Within r2SCAN+U, CaSc$_{2}$VO$_{6}$ (space group P1, triclinic) is found to have a gap slope with pressure of -7.6 meV/GPa, a theoretical gap slope with log volume of 1.26 eV, a theoretical least direct gap slope with log volume of 1.27 eV, a log moment slope with log volume of 0.37 and a hydrostatic bulk modulus of 166 GPa.

Within r2SCAN+U, Mg3NiO4 (space group Cmmm) is found to have a gap slope with pressure of 6.8 meV/GPa, a theoretical gap slope with log volume of -1.21 eV, a theoretical least direct gap slope with log volume of -1.24 eV, a log moment slope with log volume of -0.01 and a hydrostatic bulk modulus of 178 GPa.

Within r²SCAN, ZnSnP$_{2}$O$_{7}$ (space group P$\bar{1}$, triclinic) is found to have a gap slope with pressure of -54.0 meV/GPa, a theoretical gap slope with log volume of 1.06 eV, a theoretical least direct gap slope with log volume of 0.29 eV and a hydrostatic bulk modulus of 19.7 GPa.

CsTiCl$_{3}$ (space group C2/m, monoclinic) was studied in r2SCAN+U+rVV10, where its gap slope with pressure equals -80.1 meV/GPa, its theoretical gap slope with log volume equals 1.62 eV, its theoretical least direct gap slope with log volume equals 1.49 eV, its log moment slope with log volume equals 0.10 and its hydrostatic bulk modulus equals 20.2 GPa.

LiCaCoF6 (space group C2/c) was studied in r2SCAN+U, where its gap slope with pressure equals 2.6 meV/GPa, its theoretical gap slope with log volume equals -0.18 eV, its theoretical least direct gap slope with log volume equals -0.18 eV, its log moment slope with log volume equals 0.01 and its hydrostatic bulk modulus equals 69.3 GPa.

NH$_{4}$Gd(C$_{2}$O$_{4}$)$_{2}$·H$_{2}$O (space group P2/c, monoclinic) was studied in r2SCAN+rVV10, where its gap slope with pressure equals -64.7 meV/GPa, its theoretical gap slope with log volume equals 1.88 eV, its theoretical least direct gap slope with log volume equals 1.89 eV, its log moment slope with log volume equals 0.00 and its hydrostatic bulk modulus equals 29.1 GPa.

Within r2SCAN+U, BaCrWO6 (space group C2) is found to have a gap slope with pressure of 4.3 meV/GPa, a theoretical gap slope with log volume of -0.37 eV, a theoretical least direct gap slope with log volume of -0.41 eV, a log moment slope with log volume of 0.30 and a hydrostatic bulk modulus of 86.8 GPa.

YSbO$_{3}$ (space group R3m, rhombohedral) was studied in r²SCAN, where its gap slope with pressure equals -19.3 meV/GPa, its theoretical gap slope with log volume equals 1.17 eV, its theoretical least direct gap slope with log volume equals 1.16 eV and its hydrostatic bulk modulus equals 60.9 GPa.

ErAsTe (space group Pnma, orthorhombic) was studied in r²SCAN (remark: 4f levels left out), where its gap slope with pressure equals -0.5 meV/GPa, its theoretical gap slope with log volume equals 0.04 eV, its theoretical least direct gap slope with log volume equals -0.47 eV and its hydrostatic bulk modulus equals 71.5 GPa.

La$_{3}$Ta$_{2}$N$_{5}$S$_{2}$ (space group I4/mmm, tetragonal) was studied in r²SCAN, where its gap slope with pressure equals 4.2 meV/GPa, its theoretical gap slope with log volume equals -0.60 eV, its theoretical least direct gap slope with log volume equals 1.16 eV and its hydrostatic bulk modulus equals 143 GPa.

Li$_{4}$SiO$_{4}$ (space group Cmcm, orthorhombic) was studied in r²SCAN, where its gap slope with pressure equals 71.8 meV/GPa, its theoretical gap slope with log volume equals -7.03 eV, its theoretical least direct gap slope with log volume equals -7.03 eV and its hydrostatic bulk modulus equals 97.9 GPa.

BAsO$_{3}$ (space group P2$_{1}$/c, monoclinic) was studied in r2SCAN+rVV10, where its gap slope with pressure equals -62.6 meV/GPa, its theoretical gap slope with log volume equals 1.54 eV, its theoretical least direct gap slope with log volume equals 1.00 eV and its hydrostatic bulk modulus equals 24.6 GPa.